compound; space group; case; method; remark; result; measured
CaCu2Sb2O4Se2; I4/mmm; neutral Cu-on-Sb antisite, 44-atom cell; r2SCAN+D3(BJ)-ATM; -; near-Fermi-level density of states (DOS, window half-width ≈ 0.4 eV) 0.369 states/eV per atom; -
YAgS2; P3m1, no. 156; (11-20)-oriented surface, 10.0 Å film; LDA; -; electron affinity 3.28 eV; -
In3GaAl4As8; Cm; neutral In vacancy (site 3 of 3), 32-atom cell; HSE06; doubtful: the moment doesn't fit the electron count, so bands are partly filled on this k-mesh; "calculated largest Eg near the Fermi energy 0.661 eV; calculated energy gap between occupied and unoccupied states 0.000 eV; net spin magnetic moment per cell 1.5 μB; largest atomic spin magnetic moment 0.375 μB"; -
Au2InBSe4; I-4, no. 82; -; LAK; doubtful: it includes the strain energy of another functional's geometry; formation energy from the elements -0.19 eV atom⁻¹; -
WP4; C2/c, no. 15; Te substitutional on P (next to 2 P and 2 W), 1 in 24; PBEsol; -; near-Fermi-level density of states (DOS, window half-width ≈ 0.4 eV) 0.235 states/eV per atom; -
GeS2; I-42d, no. 122; I substitutional on S, 1 in 20; PBEsol; -; "net spin magnetic moment per cell 1 μB; largest atomic spin magnetic moment 0.125 μB"; -
ilmenite-type LiNbO3; R-3; -; DSH; -; "calculated largest Eg near the Fermi energy 6.759 eV; calculated energy gap between occupied and unoccupied states 6.759 eV"; LiNbO3 (R3c): optical gap = 3.72 eV (single crystal, undoped)
Rb3AuSn4; Pmmn; (100) surface, 10.6 Å film; HSE06; -; E_surf 0.26 J/m^2; -
RuPtO4; P21/c, no. 14; neutral N at an interstitial site, 24-atom cell, from the pure elements; optB88-vdW; doubtful: it includes the strain energy of another functional's geometry; ΔEf 3.13 eV; -
Ga6N5Sb; Pm; -; OFR2; -; near-Fermi-level density of states (DOS, window half-width ≈ 0.4 eV) 0.113 states/eV per atom; -
Ga3Al2P2As3; Cm; Si substituting for Al (site 2 of 2), 1 in 6; LDA; doubtful: it includes the strain energy of another functional's geometry; substitution energy 1.79 eV; -
CrMnIrSi; F-43m, no. 216; (110)-oriented surface, 8.2 Å film; r2SCAN; doubtful; WF 4.86 eV; -
SrMoNiP2; I-4m2, no. 119; -; BLYP; -; calculated band-gap energy 0.00 eV; -
Mg2SiO4; Fddd, no. 70; (010)-oriented surface, 7.0 Å film; HSE06; -; calculated band-gap energy 5.05 eV; bulk Mg2SiO4 (forsterite, olivine, Pnma): band gap = 8.8 eV (approximate)
NiAl2O4; Fd-3m, no. 227; -; PBEsol; -; "near-Fermi-level density of states (DOS, window half-width ≈ 0.4 eV) 0.430 states/eV per atom; DOS spin polarization near EF -99.95 %; largest atomic spin magnetic moment 1.530 μB"; -
Cd6SSe2Te3; Pmm2; Sb substituting for Se, 1 in 4; r2SCAN; -; substitution energy 2.12 eV; -